Computed values

transition-state theory on optB88-vdW//r2SCAN+rVV10 run on a-SiO2 with a surface OH coverage of 4.1 per nm², bis(cyclopentadienyl)ruthenium adsorbed on a full inhibitor layer of butylphosphonic acid (bound by BuPO3H2 + OH* → PC4H10O3* + H2O; 3.4 per nm²), cell footprint 1.45 nm², gas pressure set to 10 Pa (remark: not checked against measurements; one patch of a glass that a learned potential made; the slab has a lower form; with estimated vibrations) finished: log10 θeq of the intact molecule at 250 °C, neglecting reactions = -3.3
transition-state theory on r2SCAN+rVV10 run on chlorinated monoclinic HfO2(-111) slab with a terminal Cl density of 2.3 nm⁻² and a bridging Cl density of 6.9 nm⁻², (dimethylamino)trimethylsilane adsorbed, cell footprint 1.31 nm², gas pressure set to 10 Pa (remark: not checked against measurements; includes the strain of a crowded layer) finished: log10 θeq of the intact molecule at 250 °C, neglecting reactions = -9.1
transition-state theory on optB88-vdW//r2SCAN+rVV10 run on amorphous Si3N4 film surface with NH2 and NH site densities of 4.3 and 4.3 nm⁻², respectively, bis(tert-butylimido)bis(dimethylamido)molybdenum adsorbed on a full inhibitor layer of acetylacetone (enol) (bound by Hacac + NH2* → C5H7O2* + NH3; 3.4 per nm²), less one molecule per cell,, cell footprint 1.16 nm², gas pressure set to 10 Pa (remark: not checked against measurements; crowded by its periodic images; one patch of a glass that a learned potential made; the slab has a lower form; with estimated vibrations) finished: log10 θeq of the intact molecule at 250 °C, neglecting reactions = -5.0
transition-state theory on optB88-vdW//r2SCAN+rVV10 run on amorphous Al2O3 with 7.2 OH per nm², MoCl5 adsorbed on a full inhibitor layer of isopropanol (bound by iPrOH + OH* → C3H7O* + H2O; 3.6 per nm²), less one molecule per cell,, 1.11 nm² cell, gas at 10 Pa (remark: not checked against measurements; one patch of a glass that a learned potential made; the slab has a lower form; with estimated vibrations) finished: log10 θeq of the intact molecule at 400 °C, neglecting reactions = -7.7
transition-state theory on optB88-vdW//r2SCAN+rVV10 run on clean (0001) surface of ruthenium, benzenethiol adsorbed, cell footprint 1.01 nm², gas pressure set to 10 Pa (remark: not checked against measurements) finished: log10 θeq of the intact molecule at 250 °C, neglecting reactions = 0.0
transition-state theory on r2SCAN+rVV10 run on clean (110) surface of tungsten, (2,4-dimethylpentadienyl)(ethylcyclopentadienyl)ruthenium adsorbed, cell footprint 1.13 nm², gas pressure set to 10 Pa (remark: crowded by its periodic images; the adsorbed molecule has a nearly broken bond) finished: log10 θeq of the intact molecule at 250 °C, neglecting reactions = 0.0
transition-state theory on rev-vdW-DF2//r2SCAN+rVV10 run on bare Mo(110), MoOCl4 adsorbed on a full inhibitor layer of ethanol (bound by EtOH → C2H5O* + ½ H2; 5.9 per nm²), 1.54 nm² cell, gas at 10 Pa (remark: not checked against measurements; the adsorbed precursor is ionized, so this holds only at about one per cell; with estimated vibrations) finished: log10 θeq of the intact molecule at 400 °C, neglecting reactions = 0.0
transition-state theory on optB88-vdW//r2SCAN+rVV10 run on amorphous Ta2O5 with 4.7 OH per nm², bis(cyclopentadienyl)ruthenium adsorbed, 1.27 nm² cell, gas at 10 Pa (remark: not checked against measurements; one patch of a glass that a learned potential made; the slab has a lower form) finished: log10 θeq of the intact molecule at 250 °C, neglecting reactions = -2.0
transition-state theory on r2SCAN+rVV10 run on bare TiN(100), MoF6 adsorbed on a full inhibitor layer of butanethiol (bound by BuSH → C4H9S* + ½ H2; 5.6 per nm²), 1.78 nm² cell, gas at 10 Pa (remark: not checked against measurements; its electronic state is in doubt; the adsorbed precursor is ionized, so this holds only at about one per cell; the reference layer relaxed to a lower form; with estimated vibrations) finished: log10 θeq of the intact molecule at 400 °C, neglecting reactions = -5.4
transition-state theory on rev-vdW-DF2//r2SCAN+rVV10 run on hydroxylated monoclinic ZrO2(-111), with 4.5 bridging OH per nm², HfCl4 adsorbed, 1.33 nm² cell, gas at 10 Pa (remark: not checked against measurements; includes a rearrangement of the surface) finished: log10 θeq of the intact molecule at 250 °C, neglecting reactions = 0.0